MoS$_3$SeW [No. 156], -1.5% biaxial strain in the (0001) plane, other dimensions held by PBE+D3(BJ) => calculated energy gap 0.72 eV
TiSnSe4 [P3m1] by r2SCAN+rVV10 => volume per atom 24.6 Å^3/atom
AlB$_3$N$_3$P [No. 44] by GW (G0W0 from PBE) => calculated energy gap 2.14 eV
MoS$_2$, 2D sheet, +3% uniaxial strain along a shortest lattice vector, other dimensions held by revPBE (remark: doubtful: the k-points may have missed a band edge, or a crossing of bands) => E$_{vac}$ − E$_{CBM}$ 4.48 eV
ordered Sc$_{0.5}$In$_{0.5}$N [No. 12] by DFT-PBE => harmonic mean of the directional hole effective masses 0.528 mₑ
Hf$_2$N$_4$NbTa [No. 10], at 8 GPa by PET-OMAD-S (machine-learned potential) => volume per atom 10.6 Å^3/atom
Ru2FeNi [C2/m], -2.4% biaxial strain in the (001) plane by DFT-PBEsol => net magnetization 0.49 μB per atom
CoPt [Pm-3m] by MEAM (force field) => energy relative to the CuPt-type phase 275.2 meV atom⁻¹